- monoclinic ReMo2WB8 (Pm, No. 6): DFT-r2SCAN E_f -0.35 eV/atom